{"compound": "amorphous In-Ga-Zn-O (In:Ga:Zn = 3:1:1)", "system": "O atom (bonded to 2 In and 1 Zn; 3.30 Å from the defect) at an O vacancy (charge 0; the missing O was bonded to 3 In; nearest metals In at 1.7 Å, In at 2.0 Å, In at 2.6 Å, Zn at 3.3 Å and In at 3.6 Å)", "method": "LAK on r2SCAN geometries", "remark": "such values missed their lab check; a learned potential made the glass", "quadrupole coupling C_Q of ¹⁷O [MHz]": -4.61}
{"compound": "monoclinic ZrO2", "space_group": "P21/c", "system": "In on Zr's site, charge -1, no free-carrier scattering, averaged over directions", "method": "HSE06 (partly with r2SCAN force constants) + T-matrix and Boltzmann transport", "remark": "the same calculation in r2SCAN missed its lab check on dopants that give free carriers; the defect's scattering is probably a little low; the host's anharmonic force constants fit less well than usual", "threshold defect concentration (lowering the lattice thermal conductivity at 300 K by 10%) [cm⁻³]": 1.6e+20}
{"compound": "β-Si3N4(0001) covered with NH2 (6.0 nm⁻²) and NH (6.0 nm⁻²)", "system": "band of the bend of NH bonded to two Si (the highest in wavenumber of 3 such; one mode per cell) at the reacting site after the step N-H* + SiMe3Cl → N-SiMe2Cl* + CH4, cell area 1.5 nm²", "method": "PBEsol", "remark": "not checked against measurements; the product may have lower forms", "infrared intensity (per cell, field normal to the surface) [km/mol]": 85}
{"compound": "the gas-phase dissociative electron attachment e⁻ + SeH(OEt) → SeH⁻ + OEt", "method": "PBE0-D3(BJ)//ωB97X-D3(BJ)", "remark": "not checked against measurements; a structure keeps a stray imaginary mode", "thermochemical threshold energy at 0 K [eV]": -0.08}
{"compound": "surface-bound SiBrN(CH3)2 on silicon-terminated tetragonal MoSi2(112)", "method": "optB88-vdW//rev-vdW-DF2", "remark": "the same calculation in rev-vdW-DF2 missed its lab check", "formation energy (against CH4(g), NH3(g), SiH4(g), HBr(g) and H2(g)) [eV]": -0.59}
{"compound": "methylated amorphous SiO2 with 2.8 × 10¹⁴ Si-CH3/cm² and 1.4 × 10¹⁴ OH/cm² (SiOCH model)", "system": "bis(dimethylamino)dimethylsilane adsorbed, A = 1.45 nm², P = 10 Pa", "method": "transition-state theory on r2SCAN+rVV10", "remark": "not checked against measurements; one patch of a glass that a learned potential made; the slab may have a lower form", "log10 of the equilibrium fractional coverage by the intact molecule, ignoring reactions (250 °C)": -6.1}
{"compound": "Al(N(CH3)2)F* on Al/Ni-terminated NiAl(110)", "method": "rev-vdW-DF2", "shortest bond from adsorbate Al to surface Ni [Å]": 2.44, "shortest bond from adsorbate Al to surface Al [Å]": 2.72, "shortest bond from adsorbate N to surface Al [Å]": 2.06, "Al-N bond length within the adsorbate [Å]": 1.93, "C-N bond length within the adsorbate [Å]": 1.48, "Al-F bond length within the adsorbate [Å]": 1.68}
{"compound": "InGaZnO4 quenched into the amorphous state at 3 K ps⁻¹", "system": "O atom (neighbours Ga at 1.87 Å (which has 4 O), In at 2.17 Å (5 O), In at 2.20 Å (5 O), Zn at 2.36 Å (4 O)), quenched, defect-free, sample ID 3, 1 eV broadening applied, energy calibrant: measured ZnO peak", "method": "r2SCAN with half a core hole", "remark": "not checked against measurements; a learned potential made the glass", "peak cross-section of the O K-edge absorption (1st of 3 peaks) [Mb]": 1.06, "peak cross-section of the O K-edge absorption (2nd of 3 peaks) [Mb]": 1.00, "peak cross-section of the O K-edge absorption (3rd of 3 peaks) [Mb]": 0.46}
{"compound": "cubic scandium(III) oxide", "space_group": "Ia-3, No. 206", "system": "B interstitial defect (B_{i})", "method": "DD-RSH-CAM", "remark": "a lower state may be missing; a charge may not be stable; the host's gap may be too wide; this method missed its lab check", "transition level above valence band (+1/0) [eV]": 5.59, "transition level below conduction band (+1/0) [eV]": 1.68, "transition level above valence band (0/-1) [eV]": 5.79, "transition level below conduction band (0/-1) [eV]": 1.49}
{"compound": "CoSi2 (cobalt disilicide)", "space_group": "Fm-3m, No. 225", "system": "vanadium dopant on a Co site", "method": "PBEsol + defect scattering theory", "remark": "not checked against measurements", "residual resistivity in the dilute limit [μΩ cm per at.%]": 25.4}
{"compound": "tetragonal (P42/nmc) Hf0.5Zr0.5O2 with Ba on 3.12% of the cation sites and compensating vacancies on 1.56% of the O sites", "system": "clamped to the polar phase's (111) plane at -1% biaxial strain, in its own lowest orientation, one quasi-random Zr16Hf15BaO63 cell", "method": "PBEsol", "remark": "not checked against measurements; the tetragonal cell is distorted, and is tetragonal only on average", "shortest edge of the pseudocubic cell [Å]": 5.096, "middle edge of the pseudocubic cell [Å]": 5.114, "longest edge of the pseudocubic cell [Å]": 5.141}
{"compound": "amorphous In-Ga-Zn-O (In:Ga:Zn = 2:1:3)", "system": "90 O atoms, defect-free, melt-quenched sample 2", "method": "r2SCAN with semicore states", "remark": "such values missed their lab check; a learned potential made the glass", "mean size of the quadrupole coupling C_Q of ¹⁷O (over all) [MHz]": 3.17, "mean size of the quadrupole coupling C_Q of ¹⁷O (over the 27 bonded to 3 metals) [MHz]": 4.28, "mean size of the quadrupole coupling C_Q of ¹⁷O (over the 63 bonded to 4 metals) [MHz]": 2.70}
{"compound": "NH3-covered Si-terminated NiSi2(111)", "system": "surface cell area 1.15 nm²", "method": "rev-vdW-DF2", "remark": "not checked against measurements", "mean adsorption energy per adsorbate (negative if bound) (0.9 per nm²) [eV]": -0.77, "mean adsorption energy per adsorbate (negative if bound) (3.5 per nm²) [eV]": -0.54, "mean adsorption energy per adsorbate (negative if bound) (4.3 per nm²) [eV]": -0.44, "mean adsorption energy per adsorbate (negative if bound) (5.2 per nm²) [eV]": -0.34}
{"compound": "Al(N(CH3)2)Cl2 adsorbed on Al-terminated θ-CuAl2(001)", "method": "detailed balance with unit sticking on optB88-vdW//rev-vdW-DF2", "remark": "the same calculation in rev-vdW-DF2 missed its lab check on binding energies", "log10 of the desorption rate constant in s⁻¹ (200 °C)": -6.2, "log10 of the desorption rate constant in s⁻¹ (300 °C)": -2.0, "log10 of the desorption rate constant in s⁻¹ (400 °C)": 0.9}
{"compound": "gas-phase dissociation W(vinyl)F5 → W(vinyl)F4 + F", "method": "r2SCAN-D4//ωB97X-D3(BJ)", "remark": "not checked against measurements", "bond dissociation energy at 0 K [eV]": 4.52}
{"compound": "aminated (001) surface of monoclinic HfO2 with 3.8 bridging NH2 and 3.8 bridging OH groups per nm²", "system": "surface Hf atom (bonded to 6 O and N; 1.6 Å below the surface's top heavy atom; one of 4 alike)", "method": "r2SCAN ΔSCF on r2SCAN+rVV10 geometries", "remark": "its lab check passed, but had no case like this; the surface is metastable, as it has a lower form; its calibration, in a metal, may not carry over; less sure for a transition metal in a compound", "core-level Hf 4f7/2 binding energy (from the vacuum level, calibrated to one measured line) [eV]": 20.81}
{"compound": "an isolated pair of neutral Mg and Lu atoms", "system": "lowest electronic state found, head-on collision, by centre-of-mass energy", "method": "scalar-relativistic Hartree-Fock", "remark": "not checked against measurements", "distance of closest approach (at 1 eV) [Å]": 2.506, "distance of closest approach (at 3 eV) [Å]": 2.119, "distance of closest approach (at 10 eV) [Å]": 1.690, "distance of closest approach (at 30 eV) [Å]": 1.346, "distance of closest approach (at 100 eV) [Å]": 1.019, "distance of closest approach (at 300 eV) [Å]": 0.754}
{"compound": "SiGe (F-43m) at a substitutional In doping level of 7.3×10²⁰ cm⁻³ (Ge-site dopant fraction x = 3.12%)", "system": "neutral dopants arranged periodically in an ordered alloy, fixed undoped r2SCAN cell, without spin-orbit interaction", "method": "r2SCAN", "remark": "not checked against measurements", "number of free holes per dopant": 1}
{"compound": "elementary step Si(CH3)2(OH)* + * → Si(CH3)(OH)* + CH3* on Ru(0001)", "method": "harmonic transition-state theory on RPBE//rev-vdW-DF2", "log10 of the forward rate constant in s⁻¹ (200 °C)": 9.2, "log10 of the forward rate constant in s⁻¹ (300 °C)": 9.8, "log10 of the forward rate constant in s⁻¹ (400 °C)": 10.2, "log10 of the backward rate constant in s⁻¹ (300 °C, per site at unit coverages)": 6.8}
{"compound": "amorphous In-Ga-Zn-O (In:Ga:Zn = 1:1:2)", "system": "O atom (bonded to 2 In, 1 Ga and 1 Zn at 2.03 to 2.19 Å), defect-free, melt-quenched sample 3", "method": "HSE06 on r2SCAN geometries", "remark": "such values missed their lab check; a learned potential made the glass", "quadrupole coupling C_Q of ¹⁷O [MHz]": 3.40}
{"compound": "amorphous Ga-Zn-O with Ga:Zn = 2:1", "system": "Ga atom (neighbours O at 1.82, 1.83, 1.90 and 1.93 Å; nearest metal Ga at 3.01 Å; 3.19 Å from the defect) at interstitial H (charge 0; as H on metal; nearest metals Zn at 1.7 Å, Zn at 2.8 Å, Ga at 3.2 Å, Ga at 3.3 Å and Ga at 3.4 Å)", "method": "r2SCAN", "remark": "a learned potential made the glass; this form is never the stable one in HSE06", "net s spin on the atom (in its PAW sphere) [electrons]": 0.000, "net p spin on the atom (in its PAW sphere) [electrons]": -0.001, "net d spin on the atom (in its PAW sphere) [electrons]": 0.000}
{"compound": "hexagonal gallium(III) nitride", "system": "Re dopant on a Ga site (Re_{Ga}), total magnetic moment 1 μB for q = +3 and 2 μB for q = +2", "method": "r2SCAN", "remark": "such values missed their lab check", "emission width at 0 K (electron capture at charge +3) [eV]": 0.43}
{"compound": "hydroxylated α-Al2O3(0001) termination with 15.3 μ-OH/nm²", "system": "C atom (in C10H24MoN3; bonded to 3 H and N; one of 2 alike) of the adsorbed product of the step O-H* + Mo(NtBu)2(NMe2)2 → O-Mo(NtBu)2(NMe2)* + HNMe2, θ = 0.73 nm⁻²", "method": "PBEsol ΔSCF on r2SCAN+rVV10 geometries", "remark": "not checked against measurements; the product may have lower forms", "core-level C 1s binding-energy shift (relative to C bonded to 3 H and N in gaseous Mo(NtBu)2(NMe2)2) [eV]": -0.49}
{"compound": "fluorosilicate glass (SiOF) with 7% F (modelled as Si36F8O68)", "system": "reaction Si-F + HBr → Si-Br + HF of one molecule with one Si-F bond, at one 1.58 Å bond picked as typical, with the attacked Si bonded to F at 1.58, O at 1.60, O at 1.60 and O at 1.63 Å, and the leaving F to 1 Si", "method": "transition-state theory on r2SCAN+rVV10", "remark": "not checked against measurements; the glass is a bond-switching model; no tunnelling or back reaction", "log10 of the prefactor in s⁻¹ (including the zero-point term, 25 °C)": 12.5, "log10 of the rate constant in s⁻¹ (once the molecule is beside the bond, 400 °C)": -1.2, "log10 of the rate per bond in s⁻¹ (in equilibrium with the gas at 1 bar, 400 °C)": -7.1, "log10 of the prefactor in s⁻¹ (including the zero-point term, 400 °C)": 12.0, "log10 of the rate constant in s⁻¹ (once the molecule is beside the bond, 900 °C)": 4.3, "log10 of the rate per bond in s⁻¹ (in equilibrium with the gas at 1 bar, 900 °C)": -1.7}